Calculated properties

Within DFT (r2SCAN), near-interfacial V_O defect with one H atom added, a-SiO2 on a-InGaZnO4 (distance from interface 2 into the amorphous InGaZnO4: 6.3 Å) (remark: one site in one model; an unsure charge correction; a lower structure may be missing; the passivant doesn't stay bonded at the defect; not checked against measurements) is found to have an Eb(H) at EF = EV of a-InGaZnO4 (vs. free H atom, Eb > 0 means bound) of 4.49 eV, a H binding energy with EF at midgap of a-InGaZnO4 (free-atom reference, positive = bound) of 3.74 eV and an energy gain on capture of a free H atom (positive if bound), Fermi level at the a-InGaZnO4 conduction band minimum of 2.98 eV.